Computed values

Calculations on HCHO adsorbed on Ru(0001) precovered with 1.3 PhEt per nm² (1.59 nm² cell, PhEt: ethylbenzene) with r²SCAN+rVV10//rev-vdW-DF2 (remark: the same calculation in rev-vdW-DF2 missed its lab check on clean surfaces; the clean surface's cell may differ in width) yield a change in adsorption energy from the clean surface (positive if weaker) of -0.17 eV. Calculations on a SiH₂I adsorbate on Si-terminated NbSi₂(10-12) bearing 16.3 F atoms nm⁻² (slab cell with a surface area of 1.53 nm²) with optB88-vdW//rev-vdW-DF2 (remark: the same calculation in rev-vdW-DF2 missed its lab check on clean surfaces; the surface itself rearranges; the layer rearranges into a higher form than its reference, and a lower one may exist; an adsorbed state may be short-lived; a bond is so stretched that an adsorbate may be little more than its pieces; the layer has a lower arrangement that the search missed; may include a further rebuilding of the surface; the clean surface was searched harder than the layer) yield a change in adsorption energy from the clean surface (positive if weaker) of 1.31 eV. Calculations on atomic H adsorbed on Al/Ni-terminated NiAl(110) precovered with 8.5 H per nm² (1.64 nm² cell) with RPBE//rev-vdW-DF2 (remark: the same calculation in rev-vdW-DF2 missed its lab check on clean surfaces; the clean surface's cell may differ in width) yield a change in adsorption energy from the clean surface (positive if weaker) of 0.33 eV. Calculations on NH3 adsorbed on Rh(211) precovered with 1.7 (Cp) per nm² (1.78 nm² cell) with r²SCAN+rVV10//rev-vdW-DF2 (remark: the same calculation in rev-vdW-DF2 missed its lab check on clean surfaces; the search may have missed a lower arrangement of the layer; the slab's lower magnetic state isn't used; the clean surface's cell may differ in width) yield a change in adsorption energy from the clean surface (positive if weaker) of 0.20 eV. Calculations on adsorbed O atom on O-precovered Mo(321), precoverage 7.8 × 10¹⁴ cm⁻² (slab cell with a surface area of 1.67 nm²) with r²SCAN+rVV10//rev-vdW-DF2 (remark: the same calculation in rev-vdW-DF2 missed its lab check on clean surfaces; the layer rearranges into a higher form than its reference, and a lower one may exist; the clean surface's cell may differ in width) yield a change in adsorption energy from the clean surface (positive if weaker) of 0.41 eV. Calculations on SiH₃SiH₂SiH₂/Mo₃Si(110) (Si termination, CO precoverage 3.0 nm⁻²) (slab cell with a surface area of 1.35 nm²) with optB88-vdW//rev-vdW-DF2 (remark: the same calculation in rev-vdW-DF2 missed its lab check on clean surfaces; an adsorbate has partly split) yield a change in adsorption energy from the clean surface (positive if weaker) of 0.07 eV. Calculations on SiHCl2 adsorbed on Si-terminated tetragonal MoSi2(112) precovered with 1.8 C6H6 per nm² (1.65 nm² cell) with r²SCAN+rVV10//rev-vdW-DF2 (remark: the same calculation in rev-vdW-DF2 missed its lab check on clean surfaces; an adsorbed state may be short-lived; the clean surface's cell may differ in width) yield a change in adsorption energy from the clean surface (positive if weaker) of 0.07 eV. Calculations on atomic oxygen adsorbed on the Ir(111) surface at a cyclopentadienyl precoverage of 1.2 nm⁻² (slab cell with a surface area of 1.61 nm²) with RPBE//rev-vdW-DF2 (remark: the same calculation in rev-vdW-DF2 missed its lab check on clean surfaces; the clean surface's cell may differ in width) yield a change in adsorption energy from the clean surface (positive if weaker) of 0.04 eV. With optB88-vdW//rev-vdW-DF2, we obtain for Ti(N(CH3)2)2Cl2 adsorbed on Si-terminated C54-TiSi2(111) precovered with 13.9 H per nm² (1.36 nm² cell) (remark: the same calculation in rev-vdW-DF2 missed its lab check on clean surfaces; the surface itself rearranges; may include a further rebuilding of the surface; it binds differently on the clean surface) a change in adsorption energy from the clean surface (positive if weaker) of 0.96 eV. With r²SCAN+rVV10//rev-vdW-DF2, we obtain for Si₃H₈ adsorbed on (100)-oriented, Co/Si-terminated CoSi after prior adsorption of 3.4 CO per nm² (slab cell with a surface area of 1.17 nm²) (remark: the same calculation in rev-vdW-DF2 missed its lab check on clean surfaces; it may split as it lands; an adsorbate has partly split; an adsorbed state may be short-lived; the slab's lower magnetic state isn't used) a change in adsorption energy from the clean surface (positive if weaker) of 1.18 eV. With optB88-vdW//rev-vdW-DF2, we obtain for SiH₃Cl on Si-terminated CoSi₂(111) pre-covered with 3.4 EtCp nm⁻² (slab cell with a surface area of 1.49 nm²) (remark: the same calculation in rev-vdW-DF2 missed its lab check on clean surfaces; the layer has a lower arrangement that the search missed; the clean surface's cell may differ in width) a change in adsorption energy from the clean surface (positive if weaker) of -0.09 eV. Calculations on WOCl₄ adsorbed on Si-terminated tetragonal WSi₂(112) precovered with 4.8 CH₃ per nm² (slab cell with a surface area of 1.24 nm²) with rev-vdW-DF2 (remark: this method missed its lab check on clean surfaces; includes a transfer of charge that depends on the cell, and is probably overstated; an adsorbed state may be short-lived; it binds differently on the clean surface) yield a change in adsorption energy from the clean surface (positive if weaker) of 1.55 eV. Calculations on Al(CH3)2Cl adsorbed on Al-terminated RuAl(100) precovered with 2.5 Me-amd per nm² (1.61 nm² cell, Me-amd: N,N'-dimethylacetamidinate) with optB88-vdW//rev-vdW-DF2 (remark: the same calculation in rev-vdW-DF2 missed its lab check on clean surfaces; the clean surface's cell may differ in width) yield a change in adsorption energy from the clean surface (positive if weaker) of 0.29 eV. Calculations on Al(CH₃)₃/Al₃Ti(110) (Al termination, N(CH₃)₂ precoverage 3.6 nm⁻²) (slab cell with a surface area of 1.4 nm²) with RPBE//rev-vdW-DF2 (remark: the same calculation in rev-vdW-DF2 missed its lab check on clean surfaces; an adsorbed state may be short-lived; it may split as it lands; it binds differently on the clean surface) yield a change in adsorption energy from the clean surface (positive if weaker) of 0.31 eV. With optB88-vdW//rev-vdW-DF2, we obtain for SiH3SiHSiH3 adsorbed on Si-terminated MnP-type RhSi(011) (axes b < a < c) precovered with 12.6 Si per nm² (1.58 nm² cell) (remark: the same calculation in rev-vdW-DF2 missed its lab check on clean surfaces; an adsorbate has partly split; the search may have missed a lower arrangement of the layer; the clean surface was searched harder than the layer) a change in adsorption energy from the clean surface (positive if weaker) of 0.62 eV.